Computed values

Task: estimate the r²SCAN+rVV10//rev-vdW-DF2 result for the splitting of Ta(CH3)Cl* into TaCl* and CH3* on the TaSi2(10-12) surface with silicon as the outermost layer (remark: this method puts whole depositions too far uphill).
Answer: ΔEr (each adsorbed species calculated separately) -0.57 eV

Task: estimate the HSE06 result for Pb2BiAuTe2S3 (Pmmn) (r2SCAN structure, axes a < c < b) (remark: without dispersion, so weakly bound layers or chains may lie too far apart).
Answer: ballistic-limit conductance per cross-sectional area, current crossing the (111) plane 0.0993 ×10¹⁵ S/m²

Q: What does transition-state theory on optB88-vdW//r²SCAN+rVV10 give for the reaction Hf(OtBu)4 → C16H35HfO4* + H* (by C-H scission; Hf(OtBu)4 = tetrakis(tert-butoxo)hafnium) at a full inhibitor layer of pyridine (bound by pyridine → pyridine*; 2.5 per nm²), less one molecule per cell, on clean Ru(0001) (cell footprint 1.57 nm², gas pressure set to 10 Pa) (remark: not checked against measurements; assumes that the H is carried off; with estimated vibrations)?
A: The log₁₀ of the net reaction rate per surface site (s⁻¹) at 150 °C, side reactions ignored is 0.2, the log₁₀ of the net reaction rate per surface site (s⁻¹) at 250 °C, side reactions ignored is -0.9 and the log₁₀ of the net reaction rate per surface site (s⁻¹) at 350 °C, side reactions ignored is -1.6.

Task: estimate the CCSD(T)//ωB97X-D3(BJ) result for the ionizing collision of an electron with a free SnBr3I molecule producing SnBr2I + Br⁺ + 2e (remark: not checked against measurements).
Answer: thermochemical onset at 0 K 14.61 eV

Task: estimate the transition-state theory on rev-vdW-DF2//r²SCAN+rVV10 result for the reaction SiH3Cl(g) → SiH2Cl* + H* (dissociative adsorption) at two neighbouring rebonded atoms at a step's foot (bare Si and bare Si) on clean Si(001)-2×1 with rebonded SB steps (4.73 nm² cell) (remark: r2SCAN+rVV10 missed its lab check on barriers; the steps were kept buckled, though a level form with spins is lower in some methods).
Answer: common logarithm of the rate constant in s⁻¹ for the adsorbed reactant to cross the barrier at 800 °C 11.2 and common logarithm of the rate constant in s⁻¹ for the adsorbed reactant to cross the barrier at 1000 °C 11.3

Q: What does ωB97M-V/SMD//B3LYP-D4 give for the cleavage of the Si-N bond in Si(NHSiH3)2F-NHSiH3 (Si3N4 cluster model) by aqueous F⁻ in the presence of NH4⁺ (with 3 extra water molecules treated explicitly, 1 mol L⁻¹ preassembled etchant, via an associative pathway) (remark: this method missed its lab check; the change with temperature is unreliable; ωB97M-V's Si-N barriers are far below those from measured etch rates)?
A: The largest free energy barrier at 80 °C measured from the reactants or any preceding minimum is 53.9 kJ mol⁻¹ and the per-bond log10 TST rate (rate in s⁻¹) for 1 M preassociated etchant at T = 80 °C is 4.9.

Task: estimate the CCSD(T)//ωB97X-D3(BJ) result for the gas-phase dissociative ionization e⁻ + SiH2(NHMe2) → SiH(NHMe2)⁺ + H + 2 e⁻ (remark: not checked against measurements).
Answer: thermochemical onset at 0 K 9.35 eV

Task: estimate the HSE06 result for Ba substituting for Al in wurtzite AlN (remark: the host's gap may be too narrow; not checked against measurements).
Answer: (2+/+) thermodynamic transition level above the valence band edge 0.49 eV, (2+/+) thermodynamic transition level below the conduction band edge 5.11 eV, (+/0) thermodynamic transition level above the valence band edge 0.91 eV, donor ionization energy (+/0) 4.69 eV, acceptor ionization energy (0/-) 1.53 eV and (0/-) thermodynamic transition level below the conduction band edge 4.07 eV

Q: What does harmonic transition-state theory on rev-vdW-DF2 give for the dissociation of adsorbed PH3 into adsorbed PH2 and H on the Al/Rh-terminated RhAl(110) surface (remark: this method missed its lab check on barriers; the saddle is mainly another motion than the bond's breaking)?
A: The log10(k1/s⁻¹), forward step, T = 200 °C is 10.6, the log10(k1/s⁻¹), forward step, T = 300 °C is 10.8, the log10(k1/s⁻¹), forward step, T = 400 °C is 11.0, the log10 of the reverse rate constant in s⁻¹ at 300 °C, per site at unit coverages is 5.7 and the log10 of the reactive sticking coefficient at 300 °C is 0.0.

Q: What does transition-state theory on ωB97M-V//PBE0-D3(BJ) give for the gas-phase reaction MoEt5 → MoHEt4 + C2H4 (remark: not checked against measurements)?
A: The log10(k∞/s⁻¹) at 200 °C is 2.6, the log10(k∞/s⁻¹) at 300 °C is 4.5 and the log10(k∞/s⁻¹) at 400 °C is 5.8.

Q: What does r²SCAN+rVV10//rev-vdW-DF2 give for the reaction Co(CH3CH(CH2)CH3)Cl* + H* → CoCl* + CH3CH(CH3)CH3* on Al/Co-terminated CoAl(110) (remark: this method puts whole depositions too far uphill; the energy of spin polarization is rev-vdW-DF2's; the program warned about an electronic state; the slab's lower magnetic state isn't used)?
A: The ΔEr (each adsorbed species calculated separately) is 0.15 eV.

Q: What does r2SCAN give for an O atom (bonded to 1 In and 3 Zn; 3.26 Å from the defect) at an O vacancy holding one H (charge +1; as H on metal; the missing O was bonded to 2 In and 2 Zn; nearest metals Zn at 1.8 Å, Zn at 2.3 Å, In at 2.5 Å, In at 2.6 Å and Zn at 2.8 Å) in amorphous In-Zn oxide (In:Zn = 1:3) (remark: not checked against measurements; a learned potential made the glass; without the cell's charged background, about 0.2 eV higher per unit of positive charge; with the core hole its sign may differ)?
A: The O 1s binding energy shift without final-state effects, relative to the O average in the defect-free film is -0.38 eV and the initial-state O 1s core-level shift (CLS) from the same atom's binding energy in the pristine structure is 0.14 eV.

Q: What does HSE06 give for As substituting for O in HfO2 (Pca21) (Wyckoff 4a site with 3 Hf + 1 O neighbours, mean distance 2.21 Å, chemical potentials set to the elemental phases) (remark: not checked against measurements)?
A: The defect formation energy at mid-gap is 9.26 eV, the thermodynamically stable charge state at EF = E_VBM + Eg/2 is 1 e, the formation energy at the VBM for charge state +3 is 1.10 eV, the formation energy at the VBM for charge state +1 is 6.23 eV, the formation energy at the VBM for charge state 0 is 9.53 eV and the formation energy at the VBM for charge state -1 is 12.88 eV.

Q: What does PBEsol give for B diffusion along the Σ3 (111)[1-10] symmetric tilt grain boundary in bcc Mo (remark: the same calculation in r2SCAN missed its lab check)?
A: The E(substitutional B) − E(most stable B state there) is 0.67 eV and the energy difference between interstitial B and the most stable state of B there is 0.00 eV.

Task: estimate the r2SCAN result for a Ga atom (neighbours O at 1.82, 1.86, 1.87 and 1.87 Å; nearest metal Ga at 2.85 Å; 4.71 Å from the defect) at an O vacancy (charge +1; the missing O was bonded to 1 In, 1 Ga and 1 Zn; nearest metals Zn at 1.9 Å, In at 2.1 Å, Ga at 2.1 Å, Ga at 3.1 Å and Zn at 3.7 Å) in InGaZnO4 (amorphous, low density, 4.75 g/cm³) (remark: not checked against measurements; a learned potential made the glass; this method's Ga and In couplings were 30 to 70% too small in two measured radicals; the isotropic part lacks core polarization; this form is never the stable one in HSE06).
Answer: isotropic component of the ⁶⁹Ga hyperfine coupling tensor 46.3 MHz, principal hyperfine parameter Aii(⁶⁹Ga), smallest by absolute value 42.9 MHz, ⁶⁹Ga HFC tensor principal value of intermediate magnitude 43.3 MHz and principal ⁶⁹Ga HFCC (largest in magnitude) 52.8 MHz

Q: What does r2SCAN give for interstitial C in beta-Si3N4 (P63/m) (charge +4, Cs symmetry, local vibrational mode: the 2nd highest of 2)?
A: The Δω_harm (¹²C→¹³C at defect C) is -37.2 1/cm.

Task: estimate the ωB97M-V/SMD//B3LYP-D4 result for the aqueous cleavage of the Al-O bond of Al(OH)2(H2O)-OSi(OH)3 (a cluster model of a silicate of Al) by F⁻ (3 further explicit waters, etchant at 1 mol/L, a path on which the metal first binds the new group) (remark: this method missed its lab check; in ωB97M-V/SMD it lies below a neighboring minimum, so is no barrier from that side; includes the metal's uptake of water; the metal may hold too few waters; forms with a further bridge, which can be much lower, were left out).
Answer: G_rel of the 3rd TS (Al-O bond-breaking step, T = 25 °C, zero at isolated reactants) -11.7 kJ mol⁻¹

Q: What does rev-vdW-DF2 give for Ta((CH3)3CN)(N(CH3)2)2(NH3) adsorbed on N-terminated ε-TaN(10-11)?
A: The nearest surface N distance from adsorbate Ta is 2.26 Å, the minimum Ta(ads)-Ta(surf) bond distance is 2.94 Å, the nearest surface Ta distance from adsorbate H is 2.25 Å, the nearest surface Ta distance from adsorbate N is 2.21 Å, the maximum C-C bond length within the adsorbate is 1.55 Å and the length of the longest Ta-N bond within the adsorbed species is 2.36 Å.

Q: What does HSE06 on r²SCAN geometries give for an O atom (bonded to 3 In; to 4 In without the defect; 3.29 Å from the defect) at an O vacancy holding two H (charge 0; as two H on metals; the missing O was bonded to 3 In and 1 Ga; nearest metals Ga at 1.8 Å, In at 2.3 Å, In at 2.7 Å, In at 2.7 Å and In at 3.4 Å) in amorphous In-Ga-Zn-O (In:Ga:Zn = 3:1:1) (remark: such values missed their lab check; a learned potential made the glass; the sign means little, as η is near 1)?
A: The ¹⁷O quadrupolar coupling constant C_Q is 5.04 MHz.

Q: What does ωB97M-V/C-PCM//B3LYP-D4 give for the aqueous cleavage of the Si-O bond of Si(OH)2F-OSiH3 (a cluster model of SiO2) by acid hydrolysis with H3O⁺ (6 further explicit waters, etchant at 1 mol/L, associative path) (remark: this method missed its lab check; probably too high, as the hydronium must stay beside the bond)?
A: The complexation free energy at 25 °C (reactant complex minus separated reactants) is 23.3 kJ mol⁻¹, the relative Gibbs energy of TS1 (Si-O formation, 25 °C, separated reactants taken as zero) is 55.9 kJ mol⁻¹, the Gibbs free energy of the first intermediate (adduct) relative to the separated reactants at 25 °C is 45.7 kJ mol⁻¹, the G_rel of intermediate 2 (adduct, 25 °C, reference: reactants at infinite separation) is 79.6 kJ mol⁻¹, the free energy of adduct intermediate IM3 with respect to the isolated reactants at 25 °C is 70.2 kJ mol⁻¹ and the Gibbs free energy of the fourth transition state (Si-O bond cleavage) relative to the separated reactants at 25 °C is 69.3 kJ mol⁻¹.

Q: What does RPBE at r²SCAN's lattice give for the Si-vacancy pair (Si_C–V_C) in 4H-SiC (4H polytype, charge 0, C1 symmetry, local vibrational mode: the 2nd highest of 2, in a phonon gap) (remark: its lab check passed, but had no case like this)?
A: The harmonic frequency ω is 641 1/cm.

Task: estimate the HSE06 result for K substituting for W in 2H-WS2.
Answer: q_max (stable charge states) 0.00 e

Q: What does vdW-DF2 give for H2 adsorbed on the clean Co(0001) surface (coverage 1.19 per nm², reacted: split into 2 × H (on Co), 1 H-H bond opened) (remark: the same calculation in r2SCAN+rVV10 missed its lab check; other products may be lower)?
A: The energy change on reactive adsorption of the gas-phase molecule (negative if exothermic) is -0.16 eV.

Q: What does r²SCAN-D4//ωB97X-D3(BJ) give for gaseous CF3CH2CF3 (name: 1,1,1,3,3,3-hexafluoropropane) (remark: not checked against measurements; the ion is at best metastable)?
A: The EA_ad (rearranged anion structure) is -0.30 eV and the vertical detachment energy (VDE) of the structurally rearranged anion is 3.27 eV.